DFT results

RPBE predicts that a (110) slab of Zr5Se4 (No. 87) has an energy of hydrogen adsorption with the revised Perdew–Burke–Ernzerhof (RPBE) functional of -0.35 eV, an energy of sulfur adsorption with the revised Perdew–Burke–Ernzerhof (RPBE) functional of -1.84 eV and a hydrogen adsorption energy minus sulfur adsorption energy calculated with the RPBE functional of 1.49 eV. RPBE gives a (10-17) slab of Hf4BN2 (No. 166) (slab: large) an energy of hydrogen adsorption with the revised Perdew–Burke–Ernzerhof (RPBE) functional of -1.32 eV. RPBE gives a (001) slab of MgPd5Bi (No. 123) an energy of hydrogen adsorption with the revised Perdew–Burke–Ernzerhof (RPBE) functional of -0.49 eV, an energy of sulfur adsorption with the revised Perdew–Burke–Ernzerhof (RPBE) functional of -1.784 eV and a hydrogen adsorption energy minus sulfur adsorption energy calculated with the RPBE functional of 1.30 eV. RPBE predicts that the (10-12) surface of TiTaB4 (P6/mmm) has an energy of hydrogen adsorption with the revised Perdew–Burke–Ernzerhof (RPBE) functional of -0.63 eV. RPBE gives a (010) slab of Ag2HgGeSe3S (No. 8) (remark: relaxed again to a volume 11% larger than its try's) an energy of hydrogen adsorption with the revised Perdew–Burke–Ernzerhof (RPBE) functional of 0.52 eV. RPBE gives a (112) slab of DyPdIn5 (No. 123) an energy of hydrogen adsorption with the revised Perdew–Burke–Ernzerhof (RPBE) functional of 0.17 eV. RPBE predicts that the (010) surface of Li2ZnGeO4 (Pc) (remark: relaxed again to a volume 8% larger than its try's) has an energy of hydrogen adsorption with the revised Perdew–Burke–Ernzerhof (RPBE) functional of 0.77 eV. RPBE predicts that a (021) slab of ErPdSi (No. 59) has an energy of hydrogen adsorption with the revised Perdew–Burke–Ernzerhof (RPBE) functional of -0.49 eV, an energy of sulfur adsorption with the revised Perdew–Burke–Ernzerhof (RPBE) functional of -2.376 eV and a hydrogen adsorption energy minus sulfur adsorption energy calculated with the RPBE functional of 1.89 eV. RPBE gives the (010) surface of SrAg2GeTe4 (I222) (remark: relaxed again to a b axis 12% longer than its try's) an energy of hydrogen adsorption with the revised Perdew–Burke–Ernzerhof (RPBE) functional of 0.99 eV. RPBE gives Ni3Si4 (No. 12) an energy of hydrogen adsorption with the revised Perdew–Burke–Ernzerhof (RPBE) functional of -0.20 eV and a hydrogen adsorption energy minus sulfur adsorption energy calculated with the RPBE functional of 0.63 eV. RPBE predicts that a (10-1) slab of Ni5O6 (No. 12) has an energy of hydrogen adsorption with the revised Perdew–Burke–Ernzerhof (RPBE) functional of -0.69 eV, an energy of oxygen adsorption with the revised Perdew–Burke–Ernzerhof (RPBE) functional of 2.75 eV and a hydrogen adsorption energy minus oxygen adsorption energy calculated with the RPBE functional of -3.44 eV. RPBE gives a (111) slab of LaGe2 (No. 65) an energy of hydrogen adsorption with the revised Perdew–Burke–Ernzerhof (RPBE) functional of 0.02 eV, a ΔE_ads(OH) at the RPBE level of -0.90 eV and a H adsorption energy minus OH adsorption energy (RPBE) of 0.92 eV.